Formula & Functional & γ_int [J/m^2] \\
\hline
ScSi/AlSb (110) stack & r2SCAN & 0.738 \\
Hf3Ge2 on Si(111) & r2SCAN & 0.405 \\
TaSi2/In2AsP (001) stack & r2SCAN & 1.44 \\
PtSi/InAs (110) stack & r2SCAN & 0.646 \\
VSi2/ZnS (110) stack & r2SCAN & 1.71 \\
Ca on CdZnTe2(001) & r2SCAN & -3.21 \\
ErSi on BP(001) & r2SCAN & 0.712 \\
Ta5Si3/Ge (001) stack & r2SCAN & 1.40 \\
V/Ge (111) stack & r2SCAN & 0.148 \\
ErAs/Cd2SeTe (001) stack & r2SCAN & -0.292 \\
TiGe2/CdSe (000-1) stack & r2SCAN & 0.549 \\
Ti5Si3/ZnS (001) stack & r2SCAN & 0.275 \\
CaSi/InAlP2 (110) stack & r2SCAN & -0.129 \\
Al/CdSe (10-10) stack & r2SCAN & 0.564 \\
La5Si3/Si (111) stack & r2SCAN & 0.145 \\
α-FeSi2 on GaP(001) & r2SCAN & 1.36 \\
PdIn/ZnS (110) stack & r2SCAN & 0.871 \\
WC/InGaP2 (110) stack & r2SCAN & 2.37 \\
Ir/In2AsP (110) stack & r2SCAN & 0.811 \\
Pd/InGaAs2 (110) stack & r2SCAN & -1.35 \\
Y/AlAs (110) stack & r2SCAN & -2.20 \\
TaC/BeTe (001) stack & r2SCAN & 1.40 \\
ScSi/BeTe (110) stack & r2SCAN & 0.410 \\
Ti5Ge3/ZnSe (001) stack & r2SCAN & 0.360 \\